Computed values

With r2SCAN+rVV10, we obtain for P63/mmc Ti3SiC2(0001) on P-3m1 CaMg2N2(0001) (remark: this method failed a lab check: work of separation) a separation work of 2.26 J m⁻².
With r²SCAN, we obtain for a largely disordered PbRh gate electrode on a-ZrO2, with 4.5 interfacial O atoms per nm² (remark: a learned potential made the glass; this method failed its lab check) a Φ_m,eff of 5.112 eV.
With r2SCAN with HSE06 band edges, we obtain for the Mo2S3/CdZnTe2(001) interface (remark: this method failed its lab check) an electron injection barrier of 0.61 eV and a hole injection barrier of 0.87 eV.
Calculations on P4/nmm SnO(001) on I-42d CuAlSe2(110) with r2SCAN+rVV10 with HSE06 band edges yield a VBO (SnO relative to CuAlSe2) of 0.63 eV and a CBO (SnO relative to CuAlSe2) of -1.44 eV.
Calculations on Te in place of Si at the interface of MoSi2(110) on Si(001) (1.12×10¹⁴ per cm²) with HSE (remark: the reference site may not be converged; an idealized interface; the same calculation in r2SCAN failed its lab check) yield an impurity energy at the interface relative to the Si interior of -2.24 eV, a segregation energy from bulk MoSi2 of -3.10 eV and a partition energy ΔE_part (MoSi2 − Si) of 0.86 eV.
Calculations on the HfGa3/4H-SiC(000-1) interface with r²SCAN yield an interfacial energy of 1.70 J m⁻².
With r²SCAN, we obtain for Tl in place of Ge at the interface of GaAs on Ge(110) (1.46×10¹⁴ per cm²) a relative energy E_rel on an interior Ge lattice site (main interface site taken as zero) of 0.14 eV, an E(Ge site, 4th atomic layer of Ge) − E(main interface site) of 0.13 eV, an energy at the substitutional site in the second Ge atomic layer relative to the main interface site of 0.11 eV and a site energy w.r.t. the main interface site (substitutional, 1st Ge atomic layer) of 0.00 eV.
With r2SCAN+rVV10, we obtain for Cu(111) on NaCl(110) (remark: this method failed a lab check: a work of adhesion's change between two substrates) an ideal work of separation (W_sep) of 0.53 J m⁻², a work of adhesion (capped at twice the metal surface energy) of 0.53 J m⁻² and an angle of contact of 136 °.
With r2SCAN+rVV10, we obtain for Fm-3m CaF2(111) on I4_1/amd YPO4(100) a separation work of 1.09 J m⁻², a minimum interfacial distance of 2.14 angstrom and an interfacial dipole of -0.59 eV.
Calculations on the La3In/c-BN(110) interface with r2SCAN with HSE06 band edges (remark: this method failed its lab check) yield an electron injection barrier of 2.76 eV and a hole injection barrier of 3.02 eV.
Calculations on Ag(111) on ZrSi2(111) with r2SCAN+rVV10 yield an ideal work of separation (W_sep) of 1.82 J m⁻², a work of adhesion (capped at twice the metal surface energy) of 1.82 J m⁻², an angle of contact of 62 ° and a separation between the metal and substrate slabs of 1.90 angstrom.
With r2SCAN+rVV10 with HSE06 band edges, we obtain for I41md NbP(103) on Pnma Sb2S3(101) (remark: this method failed a lab check: a barrier's change between two metals on one substrate) an electron injection barrier of 0.53 eV and a hole injection barrier of 1.25 eV.
With r2SCAN+rVV10, we obtain for Bi(0001) on B-ended ScB2(11−21) (aluminium diboride structure) an ideal work of separation (W_sep) of 0.98 J m⁻², a work of adhesion (capped at twice the metal surface energy) of 0.62 J m⁻², an angle of contact of 0 ° and a separation between the metal and substrate slabs of 2.07 angstrom.
With r²SCAN, we obtain for Sn on Ga2AsSb(001) an interfacial energy of 0.43 J m⁻².
Calculations on P4_12_12 SiO2(101) on monolayer HfSe2, which rearranged with r2SCAN+rVV10 (remark: this method missed its lab check) yield a high-frequency relative permittivity ε_∞ of the film normal to the interface of 2.24.
With HSE06 + SOC, we obtain for the AlP0.125As0.875/Ga0.6875Al0.3125As heterojunction on GaAs(001) a CBO (Ga0.6875Al0.3125As relative to AlP0.125As0.875) of 0.201 eV, a VBO (AlP0.125As0.875 relative to Ga0.6875Al0.3125As) of -0.457 eV, a calculated energy gap of AlP0.125As0.875 of 1.974 eV and a calculated energy gap of Ga0.6875Al0.3125As of 1.718 eV.
Calculations on the Ti/β-Ga2O3(100) interface with r2SCAN with HSE06 band edges (remark: this method failed its lab check) yield an electron injection barrier of 0.34 eV and a hole injection barrier of 3.85 eV.
With r2SCAN+rVV10, we obtain for two-layer Nb2Te6I (remark: this method failed a lab check: work of separation) an interfacial work of separation of 0.309 J m⁻².
With r2SCAN+rVV10, we obtain for P4_12_12 TeO2(110) on Pmn2_1 Ag3PSe4(010) a separation work of 0.37 J m⁻², a minimum interfacial distance of 2.35 angstrom and an interfacial dipole of -0.23 eV.
Calculations on Ru(0001) on B-terminated ScB2(11−21) with r2SCAN+rVV10 yield an ideal work of separation (W_sep) of 5.02 J m⁻², a work of adhesion (capped at twice the metal surface energy) of 5.02 J m⁻², an angle of contact of 57 ° and a separation between the metal and substrate slabs of 1.48 angstrom.
With r2SCAN with HSE06 band edges, we obtain for the TaRu/AlSb(001) interface (remark: this method failed its lab check) an electron injection barrier of 0.98 eV and a hole injection barrier of 0.59 eV.
With r2SCAN+rVV10, we obtain for Cmcm TiSi2(021) on Pnma LaCrO3(001) (remark: this method failed a lab check: work of separation) a separation work of 1.61 J m⁻².
With r2SCAN+rVV10 with HSE06 band edges, we obtain for P-6m2 NbN(10-10)/Ia-3d Y3Al5O12(110) (remark: this method failed a lab check: a barrier's change between two metals on one substrate) an electron injection barrier of 3.03 eV and a hole injection barrier of 3.22 eV.
Calculations on P6_3/mmc Pt2B(10-10)/P4/nmm NdSF(001) with r2SCAN+rVV10 with HSE06 band edges (remark: this method failed a lab check: a barrier's change between two metals on one substrate; 4f levels left out) yield an electron injection barrier of -0.01 eV and a hole injection barrier of 2.07 eV.